| Crystal | Space group | Functional | Result |
|---|---|---|---|
| Na2CaSnAs2 | Pmc21 | r2SCAN+rVV10 | hull distance 37 meV/atom; cohesive energy E$_c$ 3.05 eV per atom; density 3.90 g/cm3; SOC-corrected formation energy -0.707 eV per atom |
| Cs$_2$MnSe$_3$ (cesium manganese selenide) | Cmcm | r2SCAN+rVV10 | V$_{zz}$(Cs) 5.66 ×10²¹ V/m²; η of the EFG at Cs 0.54; size of the Cs NMR quadrupolar coupling C$_Q$ 0.470 MHz; max. NQR freq. (Cs) 0.098 MHz; V$_{zz}$(Mn) -1.64 ×10²¹ V/m²; η of the EFG at Mn 0.40 |
| Hf-Ni-Au-Zn compound Hf$_3$Ni$_2$AuZn$_3$ | P-62m | DFT-r2SCAN | mean Hf Bader volume 14.2 Å³; mean Ni Bader volume 17.6 Å³; mean Au Bader volume 21.8 Å³; mean Zn Bader volume 14.7 Å³ |
| GdRu4B4 | I41/acd | DFT-r2SCAN | logarithmic derivative of the magnetic moment with respect to volume 0.04; bulk modulus −V(∂P/∂V) 255 GPa |